Simulation summary

compound	symmetry	case	functional	remark	result
Pd2Cu2Sn	C2/m	-	optB88-vdW	-	electronic DOS in a window of about ±0.2 eV centered on the Fermi energy 0.380 states/eV per atom
beta-CdC2O4	-	P replacing C, 1/8 substitution	PBEsol	doubtful: two programs disagree under PBEsol	substitution energy E_sub -0.11 eV
Ba2YB2O6Cl	P21/m	neutral O vacancy (site 3 of 4), 48-atom cell	DD-r²SCANH	-	calculated electronic gap between occupied and empty levels 4.330 eV
Ni2Mg	Fd-3m, #227	Co replacing Ni, 1/16 substitution	SevenNet-l3i5 (machine-learned potential)	-	substitution energy E_sub 0.43 eV
(100) PtTe5 surface	Cmmm, #65	6.2 Å thin film	r2SCAN	-	electronic DOS in a window of about ±0.2 eV centered on the Fermi energy 0.567 states/eV per atom
(110) SnCu2Sc2 surface	Cmmm, #65	11.9 Å thin film	rMS-RPBEl	-	calculated bandgap 0.00 eV
ordered Zr0.75Ti0.25Sb0.5As0.5	P3m1, #156	neutral Ti-on-As antisite defect (next to 3 Ti and 3 Zr), relative to the pure elements, supercell of 32 atoms	PBEsol	-	ΔE_f 4.23 eV
Zr3SiGe2	C2/c, #15	-	HSE06	doubtful: it includes the strain energy of another functional's geometry	formation enthalpy -0.94 eV/atom